Calculated properties

r²SCAN+rVV10 on r²SCAN geometries run on β-Si₃N₄(0001) with 6.0 NH₂ and 6.0 NH per nm², following addition of 5.3 HCl per nm², one impact of a neutral 25 eV Ar atom, incident along the normal, aimed at a point 0.1 Å from the highest Si atom, on a line that passes 1.22 Å from H 4.1 Å above the top and 0.33 Å from H 3.1 Å above the top, slab at 0 K (remark: not checked against measurements; a longer run might end differently; an atom too slow to escape was removed all the same; one trajectory, not a mean) finished: reaction energy for initial slab + free projectile → relaxed slab + outgoing species at rest = 5.97 eV
RPBE on r²SCAN geometries run on hydroxylated m-HfO₂(-111) slab, 2.3 OH nm⁻² terminal and 2.3 OH nm⁻² bridging, after exchanging 4.6 OH per nm² for F, one impact of a neutral 50 eV Ar atom, incident along the normal, aimed at a point 0.1 Å from the highest Hf atom, on a line that passes 1.88 Å from F 0.6 Å above the top and 0.10 Å from Hf 0.4 Å below the top, slab at 0 K (remark: not checked against measurements; the pseudopotentials make the closest collision's repulsion too high; one trajectory, not a mean; too near zero to tell its sign) finished: reaction energy for initial slab + free projectile → relaxed slab + outgoing species at rest = -0.07 eV
r2SCAN meta-GGA run on clean Si₀.₅Ge₀.₅(100)-p(2×2) surface with buckled dimers, one impact of a neutral 25 eV Ar atom, incident along the normal, on a line that passes 0.80 Å from Ge at the top and 1.81 Å from Ge 1.5 Å below the top, slab at 0 K (remark: not checked against measurements; one trajectory, not a mean) finished: reaction energy for initial slab + free projectile → relaxed slab + outgoing species at rest = 1.65 eV
r2SCAN meta-GGA run on chlorine-terminated silicon (111) surface with one Cl on each topmost atom, one impact of a neutral 25 eV Ar atom, incident along the normal, aimed at a point 0.1 Å from the highest Si atom, on a line that passes 0.10 Å from Cl 2.1 Å above the top and 0.10 Å from Si at the top, slab at 0 K (remark: not checked against measurements; one trajectory, not a mean) finished: reaction energy for initial slab + free projectile → relaxed slab + outgoing species at rest = 7.14 eV
r2SCAN meta-GGA run on α-cristobalite SiO2(101) with 4.9 single silanols per nm², after adding 4.9 HCl per nm², one impact of a neutral 25 eV Ar atom, incident along the normal, on a line that passes 1.69 Å from H 0.7 Å above the top and 1.79 Å from O at the top, slab at 0 K (remark: not checked against measurements; a longer run might end differently; one trajectory, not a mean; too near zero to tell its sign) finished: reaction energy for initial slab + free projectile → relaxed slab + outgoing species at rest = 0.02 eV
RPBE on r²SCAN geometries run on free monolayer of h-BN, one impact of a neutral 25 eV F atom, incident along the normal, on a line that passes 0.71 Å from B at the top and 0.73 Å from N at the top, slab at 0 K (remark: not checked against measurements; one trajectory, not a mean) finished: lasting ΔE: relaxed slab with F and whatever it lost, at rest, minus pristine slab and free F = -1.64 eV
RPBE on r²SCAN geometries run on reconstructed F-terminated a-Al₂O₃ surface, one impact of a neutral 35 eV Ar atom, incident along the normal, aimed at a point 0.1 Å from the highest Al atom, on a line that passes 0.84 Å from F 1.3 Å above the top and 0.10 Å from Al at the top, slab at 0 K (remark: not checked against measurements; one trajectory, not a mean; a learned potential made the glass) finished: reaction energy for initial slab + free projectile → relaxed slab + outgoing species at rest = 0.97 eV
RPBE on r²SCAN geometries run on bare TiN(100), one impact of a neutral 5 eV F atom, incident along the normal, on a line that passes 1.08 Å from N at the top and 1.12 Å from Ti 0.2 Å below the top, slab at 0 K (remark: not checked against measurements; one trajectory, not a mean) finished: lasting ΔE: relaxed slab with F and whatever it lost, at rest, minus pristine slab and free F = -5.04 eV